| formula | space group | functional | result |
|---|---|---|---|
| Ta3SeIBr6 | P3m1, no. 156 | r2SCAN+rVV10 | EFG Vzz (I) -8.91 ×10²¹ V/m²; I-site field-gradient asymmetry parameter 0.00; magnitude of CQ(I) 148 MHz; highest-frequency I NQR line 44.5 MHz |
| CrVO4-type InPO4 | - | DFT (r2SCAN) | EFG Vzz (In) -11.5 ×10²¹ V/m²; In-site field-gradient asymmetry parameter 0.56; magnitude of CQ(In) 214 MHz; highest-frequency In NQR line 34.7 MHz; EFG Vzz (P) -1.79 ×10²¹ V/m²; P-site field-gradient asymmetry parameter 0.54 |
| TiP-type HfP | P63/mmc | DFT (r2SCAN) | EFG Vzz (Hf) -8.25 ×10²¹ V/m²; Hf-site field-gradient asymmetry parameter 0.00; magnitude of CQ(Hf) 672 MHz; highest-frequency Hf NQR line 144 MHz |
| Sr2FeHfO6 | Fm-3m, no. 225 | r2SCAN+U | EFG Vzz (Sr) 0.00 ×10²¹ V/m²; EFG Vzz (O) 6.04 ×10²¹ V/m²; O-site field-gradient asymmetry parameter 0.01; magnitude of CQ(O) 3.74 MHz; highest-frequency O NQR line 1.12 MHz |
| PdAu7 | Fm-3m, no. 225 | DFT (r2SCAN) | EFG Vzz (Pd) 0.00 ×10²¹ V/m² |
| NaAg2F4 | I4_1/amd, no. 141 | DFT (r2SCAN) | EFG Vzz (F) 7.68 ×10²¹ V/m²; F-site field-gradient asymmetry parameter 0.42 |
| Mg5NiAu6 | Immm, no. 71 | DFT (r2SCAN) | EFG Vzz (Ni) -0.77 ×10²¹ V/m²; Ni-site field-gradient asymmetry parameter 0.15; magnitude of CQ(Ni) 3.02 MHz; highest-frequency Ni NQR line 1.51 MHz |
| BaNi2Rh | R-3m, no. 166 | DFT (r2SCAN) | EFG Vzz (Ba) -17.1 ×10²¹ V/m²; Ba-site field-gradient asymmetry parameter 0.00; magnitude of CQ(Ba) 97.7 MHz; highest-frequency Ba NQR line 48.9 MHz; EFG Vzz (Ni) -0.91 ×10²¹ V/m²; Ni-site field-gradient asymmetry parameter 0.00 |